DFT results

hexagonal La2O3 (space group P-3m1), Y on La's site next to a vacancy of O, charge -1, spin 1/2, on the O site with 6 La at a mean 2.73 Å, about C1 symmetry, nucleus: La with 7 O at 2.31 to 2.76 Å, 3.96 Å from the atom with the most spin by PBEsol on HSE06 geometries (remark: this charge is never the stable one; the defect's images may have set the spin's place; the isotropic part lacks core polarization) → ¹³⁹La Fermi contact hyperfine coupling 15.0 MHz, anisotropic ¹³⁹La hyperfine coupling constant b (A∥ = a + 2b) 0.31 MHz